| Compound | Space group | System | Method | Remark | Result |
|---|---|---|---|---|---|
| w-AlN | - | B–H complex (B_Al–Hᵢ), charge -1, Cs symmetry, local vibrational mode: the 3rd highest of 5, a bend or wag of H across its bond to B | RPBE at r²SCAN's lattice | - | wave number within the harmonic approximation 1436 1/cm |
| monoclinic ZrO₂ | P2₁/c | C–Si complex (C_O–Si_Zr), charge +2, at a 3-fold site of O, C1 symmetry, local vibrational mode: the 2nd highest of 2 | HSE06 at r²SCAN's lattice | its lab check passed, but had no case like this | wave number within the harmonic approximation 912 1/cm |
| 4H-SiC | P6₃mc | P–C complex (P_C–Cᵢ), 4H polytype, charge +1, C1 symmetry, local vibrational mode: the highest of 2, mainly a stretch of C-C | PBEsol at r²SCAN's lattice | - | wave number within the harmonic approximation 1185 1/cm |
| hydroxyl-covered (0001) face of alpha-Al₂O₃ with 15.3 bridged OH groups/nm² | - | band of the O-H stretch of weakly hydrogen-bonded OH bonded to two Al (one mode per cell) at the reacting site after the step O-H* + HfI4 → O-HfI3* + HI, cell covering 1.4 square nanometres | rev-vdW-DF2 | such values missed their lab check in r2SCAN+rVV10; the product may have lower forms | wave number (harmonic) 3606 1/cm |
| H-capped (001) face of silicon with 2×1 periodicity | - | band of the wag of GeH2 bonded to two Si (mixed with the twist of GeH2 bonded to two Si; one mode per cell) at the reacting site before the step H* + H* → H2(g) (with both atoms from the first of two neighbouring top atoms that aren't dimerised (SiH-H and GeH-H); each site atom also has an outer H), cell covering 2.4 square nanometres | PBEsol | - | wave number (harmonic) 562 1/cm |
| monoclinic HfO2 | P21/c | B on Hf's site, charge -1, C1 symmetry, local vibrational mode: the 3rd highest of 3, mostly of atoms other than the defect's B | RPBE at r²SCAN's lattice | its lab check passed, but had no case like this | wave number within the harmonic approximation 955 1/cm |
| gaseous MoSCl⁺ | - | triplet, cation of: chlorosulfidomolybdenum | ωB97X-D3(BJ) | - | harmonic wavenumber of normal mode 1 of 3 in order of increasing frequency 141 1/cm; harmonic wavenumber of normal mode 2 of 3 in order of increasing frequency 473 1/cm; harmonic wavenumber of normal mode 3 of 3 in order of increasing frequency 642 1/cm |
| β-Si3N4(0001) with 6.0 NH2 and 6.0 NH per nm² | - | gain peak (mostly the scissor of NH2 bonded to two Si) in the infrared difference spectrum (after less before, reacting groups only, field normal to the surface, 20 cm-1 line width) of the step N-MoCl4* + NH3 → N-MoCl3(NH2)* + HCl (earlier: MoCl5 binds at N-H and loses Cl as HCl; one surface proton had also moved), 1.5 nm² cell | r²SCAN+rVV10 | such values missed their lab check in r2SCAN+rVV10; the product may have lower forms | wave number (harmonic) 1597 1/cm |
| α-cristobalite SiO₂(101) with a single-silanol density of 4.9 nm⁻² | - | band of the bend of OH bonded to Hf and Si (one mode per cell) at the reacting site before the step O-HfCl3* + H2S → O-HfCl2(SH)* + HCl (earlier: HfCl4 binds at O-H and loses Cl as HCl), cell covering 1.6 square nanometres | rev-vdW-DF2 | such values missed their lab check in r2SCAN+rVV10 | wave number (harmonic) 1118 1/cm |
| hydroxylated bixbyite In2O3(111), with 3.4 bridging OH per nm² | - | band of the Mo-Cl stretch of Cl bonded to Mo (mixed with the skeletal bend at Mo bonded to Cl and three O; one mode per cell) at the reacting site after the step O-H* + MoO2Cl2 → O-MoO2Cl* + HCl, 1.8 nm² cell | r²SCAN+rVV10 | such values missed their lab check in r2SCAN+rVV10; the product may have lower forms | wave number (harmonic) 452 1/cm; harmonic wavenumber after deuteration (H → D) 452 1/cm |
| rock-salt MgO | - | B–H complex (B_Mg–Hᵢ), charge 0, C3v symmetry, local vibrational mode: the 2nd highest of 4, a bend or wag of H across its bond to B, 2-fold degenerate | RPBE at r²SCAN's lattice | - | wave number within the harmonic approximation 1180 1/cm |
| zinc-blende Si₀.₅Ge₀.₅ | - | N replacing Si, an ordered alloy, charge +1, Td symmetry, local vibrational mode: the only one, 3-fold degenerate | RPBE at r²SCAN's lattice | - | harmonic frequency calculated in the 64-atom host supercell with one k-point 415 1/cm |
| 2H-MoS2 | P63/mmc | O on S's site next to a vacancy of S, 2H polytype, at the measured lattice, charge 0, C3v symmetry, local vibrational mode: the highest of 2 | HSE06 | - | wave number within the harmonic approximation 594 1/cm |
| gaseous SnClI | - | name: chloroiodotin | ωB97X-D3(BJ) | - | harmonic wavenumber of normal mode 1 of 3 in order of increasing frequency 99 1/cm; harmonic wavenumber of normal mode 2 of 3 in order of increasing frequency 219 1/cm; harmonic wavenumber of normal mode 3 of 3 in order of increasing frequency 362 1/cm |
| Ge(100)-(2×1), with one OH and one H on each dimer, and every OH on the same side of the row | - | band of the Ge-O stretch of OH bonded to Ge (2 modes per cell) at the reacting site before the step O-H* + HfCl4 → O-HfCl3* + HCl, 1.3 nm² cell | rev-vdW-DF2 | - | intensity-weighted harmonic frequency ΣI_iω_i/ΣI_i 613 1/cm |
| beta-Ga₂O₃ | - | C–Ca complex (C_O–Ca_Ga), charge 0, at a 6-fold site of Ga and a 3-fold site of O, C1 symmetry, local vibrational mode: the only one, mainly a stretch of O-C | r2SCAN | its lab check passed, but had no case like this | wave number within the harmonic approximation 981 1/cm; harmonic LVM frequency (defect carbon as ¹³C instead of ¹²C) 957 1/cm; harmonic vibrational frequency with ¹⁸O substituted for ¹⁶O at an O site 1.43 Å from the defect C atom 963 1/cm |